[r²SCAN] MoAl3Cu2 (P4/mmm): mass density = 6.124 g/cm3, mean NN distance = 2.623 Å, a = 2.734 Å, lattice parameter c = 11.03 Å, ⟨d⟩ from the Al site to its 12 NNs = 2.691 Å